At the r2SCAN+U level, FeOsO4 (I41md) (calculated at 600 K) shows a 50% quantile of the κ_L-weighted phonon frequency distribution of 74 1/cm and a 90% quantile of the κ_L-weighted phonon frequency distribution of 186 1/cm.